CoSi2 in Fm-3m, no. 225 was studied in RPBE on rescaled r2SCAN geometries (remark: not checked against measurements), where its bulk Sharvin conductance per unit area in the [100] direction at 300 K equals 0.787 ×10¹⁵ S/m².

Within RPBE on rescaled r2SCAN geometries, TiN in Fm-3m, no. 225 (remark: not checked against measurements) is found to have a bulk Sharvin conductance per unit area in the [1-21] direction at 300 K of 1.26 ×10¹⁵ S/m².

Cu in Fm-3m, no. 225 was studied in r2SCAN (remark: not checked against measurements), where its bulk Sharvin conductance per unit area in the [001] direction at 300 K equals 1.11 ×10¹⁵ S/m².

CoSi in P2_13, no. 198 was studied in PBEsol on rescaled r2SCAN geometries (remark: not checked against measurements), where its bulk Sharvin conductance per unit area in the [1-21] direction at 300 K equals 0.0768 ×10¹⁵ S/m².

Within PBEsol + non-self-consistent spin-orbit coupling on rescaled r2SCAN geometries, W in Im-3m, no. 229 (remark: not checked against measurements) is found to have a bulk Sharvin conductance per unit area in the [1-1-1] direction at 300 K of 0.869 ×10¹⁵ S/m².

TaSi2 in P6_222, no. 180 was studied in PBEsol + non-self-consistent spin-orbit coupling on rescaled r2SCAN geometries (remark: not checked against measurements), where its bulk Sharvin conductance per unit area in the [2-1-10] direction at 300 K equals 0.372 ×10¹⁵ S/m².

Rh in Fm-3m, no. 225 was studied in RPBE on rescaled r2SCAN geometries (remark: not checked against measurements), where its bulk Sharvin conductance per unit area in the [100] direction at 300 K equals 2.33 ×10¹⁵ S/m².

CuAl2 in I4/mcm, no. 140 was studied in r2SCAN (remark: not checked against measurements), where its bulk Sharvin conductance per unit area in the [001] direction at 300 K equals 1.11 ×10¹⁵ S/m².

MoSi2 in I4/mmm, no. 139 was studied in r2SCAN (remark: not checked against measurements), where its bulk Sharvin conductance per unit area in the [1-1-1] direction at 300 K equals 0.135 ×10¹⁵ S/m².

Within PBEsol + non-self-consistent spin-orbit coupling on rescaled r2SCAN geometries, RhSi in Pnma (remark: not checked against measurements) is found to have a bulk Sharvin conductance per unit area in the [001] direction at 300 K of 0.236 ×10¹⁵ S/m².

Within PBEsol on rescaled r2SCAN geometries, VSi2 in P6222 (remark: not checked against measurements) is found to have a bulk Sharvin conductance per unit area in the [10-10] direction at 300 K of 0.424 ×10¹⁵ S/m².

RuSi in Pm-3m, no. 221 was studied in r2SCAN (remark: not checked against measurements), where its bulk Sharvin conductance per unit area in the [100] direction at 300 K equals 0.433 ×10¹⁵ S/m².